Compound & Symmetry & Case & Method & Remark & Result \\
\hline
iron chromium sulfide (FeCr2S4) & C2/m, No. 12 & (0 1 0) surface, slab thickness = 4.7 Å & PBEsol+DMFT & - & largest persistent d-electron local moment in the paramagnet 1.847 μ_B; largest instantaneous d-shell moment m_inst 2.569 μ_B; quasi-particle mass in units of the bare band mass 2.750 \\
RuIr2Co & I4/mmm & (100) surface, 7.5 Å film & PBEsol+DMFT & - & largest persistent d-electron local moment in the paramagnet 0.881 μ_B; largest instantaneous d-shell moment m_inst 1.687 μ_B; quasi-particle mass in units of the bare band mass 1.472 \\
IrRhZnGa & F-43m, No. 216 & - & PBEsol+DMFT & - & largest persistent d-electron local moment in the paramagnet 0.008 μ_B; largest instantaneous d-shell moment m_inst 1.128 μ_B \\
NiAgCu3 & R3m & - & PBEsol+DMFT & - & largest persistent d-electron local moment in the paramagnet 0.312 μ_B; largest instantaneous d-shell moment m_inst 1.008 μ_B; quasi-particle mass in units of the bare band mass 1.765 \\
ScCo4Al & F-43m, No. 216 & Ga dopant on a Co site, substitution level 1/16 & PBEsol+DMFT & - & largest persistent d-electron local moment in the paramagnet 0.425 μ_B; largest instantaneous d-shell moment m_inst 1.487 μ_B \\
CaCuW2O8 & P-1, No. 2 & neutral vacancy on the O sublattice (site 3 of 4), 36-site supercell & PBEsol+DMFT & - & largest persistent d-electron local moment in the paramagnet 0.866 μ_B; largest instantaneous d-shell moment m_inst 0.956 μ_B \\
Mg3Y4Ru2 & P2/m & - & PBEsol+DMFT & - & largest persistent d-electron local moment in the paramagnet 0.072 μ_B; largest instantaneous d-shell moment m_inst 1.461 μ_B \\
Nb2WReSe8 & Pmm2 & - & PBEsol+DMFT & - & largest persistent d-electron local moment in the paramagnet 0.244 μ_B; largest instantaneous d-shell moment m_inst 1.712 μ_B \\
PtAuAgZn & P4mm & Fe substituting for Pt, 1 in 8 & PBEsol+DMFT & - & largest persistent d-electron local moment in the paramagnet 2.734 μ_B; largest instantaneous d-shell moment m_inst 2.842 μ_B \\
manganese selenide (MnSe) & P6_3/mmc, No. 194 & (11-20) surface, slab thickness = 9.4 Å & PBEsol+DMFT & not the ground state & largest persistent d-electron local moment in the paramagnet 4.154 μ_B; largest instantaneous d-shell moment m_inst 4.232 μ_B \\
ScFe4P2 & P4_2/mnm, No. 136 & - & PBEsol+DMFT & - & largest persistent d-electron local moment in the paramagnet 0.961 μ_B; largest instantaneous d-shell moment m_inst 1.995 μ_B \\
FeIr4 & C2/m, No. 12 & Al dopant on a Fe site, substitution level 1/6 & PBEsol+DMFT & - & largest persistent d-electron local moment in the paramagnet 1.767 μ_B; largest instantaneous d-shell moment m_inst 2.388 μ_B \\
MnTeMoO6 & P21212 & sheet, 2 layers & PBEsol+DMFT & not the ground state & largest persistent d-electron local moment in the paramagnet 4.841 μ_B; largest instantaneous d-shell moment m_inst 4.857 μ_B \\
Fe6BGe2 & P-62m, No. 189 & - & PBEsol+DMFT & - & largest persistent d-electron local moment in the paramagnet 1.622 μ_B; largest instantaneous d-shell moment m_inst 2.196 μ_B \\
L12 niobium trialuminide & - & - & PBEsol+DMFT & - & largest persistent d-electron local moment in the paramagnet 0.105 μ_B; largest instantaneous d-shell moment m_inst 1.705 μ_B; quasi-particle mass in units of the bare band mass 1.067 \\
Co2Cu2Al (1 0 1) surface & I4/mmm, No. 139 & slab thickness = 8.2 Å & PBEsol+DMFT & - & largest persistent d-electron local moment in the paramagnet 1.177 μ_B; largest instantaneous d-shell moment m_inst 1.669 μ_B; quasi-particle mass in units of the bare band mass 2.403 \\
CuVO3 & Im-3, No. 204 & - & PBEsol+DMFT & - & largest persistent d-electron local moment in the paramagnet 0.651 μ_B; largest instantaneous d-shell moment m_inst 1.531 μ_B; quasi-particle mass in units of the bare band mass 3.217 \\
Ni5Zn2As & I4/mmm, No. 139 & - & PBEsol+DMFT & - & largest persistent d-electron local moment in the paramagnet 0.152 μ_B; largest instantaneous d-shell moment m_inst 0.989 μ_B; quasi-particle mass in units of the bare band mass 1.453 \\
YNiO3 & R-3c & - & PBEsol+DMFT & - & largest persistent d-electron local moment in the paramagnet 0.599 μ_B; largest instantaneous d-shell moment m_inst 1.360 μ_B \\
vanadyl molybdate (VMoO5) & Cm, No. 8 & - & PBEsol+DMFT & - & largest persistent d-electron local moment in the paramagnet 0.323 μ_B; largest instantaneous d-shell moment m_inst 1.559 μ_B; quasi-particle mass in units of the bare band mass 1.604 \\
NbIr4Al5 & P4/mmm & - & PBEsol+DMFT & - & largest persistent d-electron local moment in the paramagnet 0.074 μ_B; largest instantaneous d-shell moment m_inst 1.697 μ_B; quasi-particle mass in units of the bare band mass 1.039 \\
cobalt pyroborate (Co2B2O5) & P-1, No. 2 & Cd dopant on a Co site (site 2 of 2), substitution level 1/8 & PBEsol+DMFT & - & largest persistent d-electron local moment in the paramagnet 2.899 μ_B; largest instantaneous d-shell moment m_inst 2.917 μ_B \\
La3RhAg2In3 & P31m, No. 157 & neutral vacancy on the Ag sublattice, 27-site supercell & PBEsol+DMFT & - & largest persistent d-electron local moment in the paramagnet 0.058 μ_B; largest instantaneous d-shell moment m_inst 1.191 μ_B \\
WMn4Al & F-43m, No. 216 & Mo dopant on a Mn site, substitution level 1/16 & PBEsol+DMFT & - & largest persistent d-electron local moment in the paramagnet 0.662 μ_B; largest instantaneous d-shell moment m_inst 2.067 μ_B \\
FePdNi2N & P4/mmm, No. 123 & Zn dopant on a Fe site, substitution level 1/6 & PBEsol+DMFT & - & largest persistent d-electron local moment in the paramagnet 2.636 μ_B; largest instantaneous d-shell moment m_inst 2.837 μ_B \\
B2 VRu & Pm-3m & Fe substituting for V, 25% Fe & PBEsol+DMFT & - & largest persistent d-electron local moment in the paramagnet 2.381 μ_B; largest instantaneous d-shell moment m_inst 2.690 μ_B \\
Ru3IrCo3 & P3m1, No. 156 & - & PBEsol+DMFT & - & largest persistent d-electron local moment in the paramagnet 0.918 μ_B; largest instantaneous d-shell moment m_inst 1.673 μ_B \\
ScRu2Ga2 & P4/mbm, No. 127 & - & PBEsol+DMFT & - & largest persistent d-electron local moment in the paramagnet 0.062 μ_B; largest instantaneous d-shell moment m_inst 1.463 μ_B; quasi-particle mass in units of the bare band mass 1.140 \\
MgNi5 & - & thin (010)-oriented layer, approx. thickness 11 Å, Pt instead of the outermost Ni & PBEsol+DMFT & - & largest persistent d-electron local moment in the paramagnet 0.287 μ_B; largest instantaneous d-shell moment m_inst 1.010 μ_B; quasi-particle mass in units of the bare band mass 1.909 \\
MnIr3 & I4/mmm, No. 139 & - & PBEsol+DMFT & - & largest persistent d-electron local moment in the paramagnet 2.545 μ_B; largest instantaneous d-shell moment m_inst 3.047 μ_B \\
orthorhombic copper germanate & - & Pt dopant on a Ge site, substitution level 1/8 & PBEsol+DMFT & not the ground state & largest persistent d-electron local moment in the paramagnet 0.865 μ_B; largest instantaneous d-shell moment m_inst 0.944 μ_B \\
Li2Ta5NbO16 & Pc & - & PBEsol+DMFT & - & largest persistent d-electron local moment in the paramagnet 0.040 μ_B; largest instantaneous d-shell moment m_inst 1.361 μ_B \\